DFT results

Compound, Space group, System, Functional, Remark, Fermi contact term for ³⁵Cl [MHz], ³⁵Cl dipolar hyperfine constant T (A∥ = a_iso + 2T) [MHz]
4H-SiC, "P6₃mc, hexagonal", "substitutional Cl impurity at the C site paired with a substitutional Sc impurity at the Si site, 4H polytype, charge +1, spin 1/2, on the quasi-cubic site of C and the quasi-cubic site of Si, about Cs symmetry, nucleus: Cl with 3 Si at 2.24 to 2.53 Å and 1 Sc at 2.49 Å, part of the defect, 2.53 Å from the atom with the most spin", PBEsol on HSE06 geometries, the isotropic part lacks core polarization; in a test radical the isotropic part was over 25% off the all-electron value, 95.5, 1.43